Computed values

Within DFT-r2SCAN, Mg₄PbP₂Sb₂ (P4/mmm) (cell parameters taken from Mg₄PbP₂As₂) (remark: doubtful: the average over energy may be far from the value at the Fermi level itself, and can even change the other way) is found to have a density of electronic states g(E) within roughly 0.2 eV on either side of the Fermi level of 0.525 states/eV per atom.